HISS predicts that a 2D form of Mg2SeI2 has an electron affinity of 3.17 eV.

LDA predicts that the (100) YAgS2 surface in C2/m (13.0 Å thick film) has an electron affinity of 3.40 eV.

HSE06 predicts that the (100) CaHOF surface in Pmn21 (10.6 Å thick film) has an electron affinity of 1.17 eV.

r²SCAN gives the (110) surface of La2Si2O7 in C2/m (11.4 Å film) an electron affinity of 1.01 eV.

HSE06 predicts that the (001) CuBiO3 surface in P21/c (12.6 Å thick film) has an electron affinity of 4.43 eV.

LDA predicts that the (110) Cs2KRhCl6 surface in Fm-3m (14.9 Å thick film) has an electron affinity of 4.27 eV.

GGA-PBEsol gives the (11-20) ordered Hg0.5Zn0.5O surface in R-3m (8.0 Å thick film) an electron affinity of 4.43 eV.

HISS gives the (010) surface plane of pucherite (BiVO4) (17.8 Å thick film) an electron affinity of 4.36 eV.